formula, system, theory, remark, initial-state O 1s binding-energy shift (relative to its element's mean in the defect-free film) [eV], initial-state O 1s binding-energy shift (relative to the same atom without the defect) [eV]
amorphous InGaZnO4 of low density (5.53 g/cm³), "O atom (bonded to 2 In and 1 Ga; 3.51 Å from the defect) at interstitial H (charge +1; as a hydroxyl; nearest metals Ga at 2.4 Å, In at 2.7 Å, Ga at 2.8 Å, Zn at 2.9 Å and Ga at 2.9 Å)", r²SCAN, "not checked against measurements; a learned potential made the glass; without the cell's charged background, about 0.2 eV higher per unit of positive charge; with the core hole its sign may differ", 0.12, 0.07